Computed values

Formula, Space group, System, Theory, Remark, Result
hexagonal RbAlPH, P63mc, "Si_{P}, 1 in 18", DFT (PBEsol), -, calculated HOMO-LUMO energy gap ΔE_HL 0.640 eV
triclinic ordered In0.8Ga0.2P0.4Sb0.6, P1, "Zn_{In} (site 1 of 4), 1 in 16", r2SCAN meta-GGA, -, calculated HOMO-LUMO energy gap ΔE_HL 0.000 eV
wurtzite-stannite Cu2MnGeS4, -, -, DFT-LDA, -, calculated HOMO-LUMO energy gap ΔE_HL 0.142 eV
Ge2S3Se, Cm, "P substituting for S (site 2 of 3), 5.56% P", optB88-vdW, -, calculated HOMO-LUMO energy gap ΔE_HL 0.677 eV
monoclinic In7As5Sb2, Cm, "Ge_{As} (site 1 of 5), 1 in 15", HSE06 hybrid DFT, doubtful: the cell isn't fully relaxed, calculated HOMO-LUMO energy gap ΔE_HL 0.000 eV
orthorhombic Cs2Pd2CoS4, Fmmm, "v_{Co}[0], 36-atom cell", r2SCAN+rVV10, -, calculated HOMO-LUMO energy gap ΔE_HL 0.194 eV
triclinic BiTeO4, P1, "Sb_{Te} (3-fold site), 1 in 8", DSH, -, calculated HOMO-LUMO energy gap ΔE_HL 1.754 eV; total spin moment per cell 1 μB; maximum atom-resolved spin moment 0.175 μB
trigonal Sc6WSb2, P31m, "Y_{Sc} (11-fold site), 1 in 18", HSE06 hybrid DFT, -, calculated HOMO-LUMO energy gap ΔE_HL 0.095 eV
AgCrO3F, C2/m, "N substituting for O (1-fold site), 8.33% N", HSE06+D3(BJ), -, calculated HOMO-LUMO energy gap ΔE_HL 1.450 eV; total spin moment per cell 1 μB; maximum atom-resolved spin moment 0.513 μB
tetragonal NaI3O8, P-4, "P_{O} (site 4 of 4), 6.25% P", DFT (PBEsol), -, calculated HOMO-LUMO energy gap ΔE_HL 0.388 eV
monoclinic CuCd2GaS4, Cm, "Ge_{Ga}, 1 in 4", HSE06 hybrid DFT, "doubtful: a missing or small moment may come from starting with too little spin, or none", calculated HOMO-LUMO energy gap ΔE_HL 0.000 eV; total spin moment per cell 0.000 μB; maximum atom-resolved spin moment 0.000 μB
1T-TiS2, P-3m1, "Ru substituting for Ti, 1 in 9", DFT (PBEsol), "doubtful: the moment doesn't fit the electron count, so bands are partly filled on this k-mesh", calculated HOMO-LUMO energy gap ΔE_HL 0.000 eV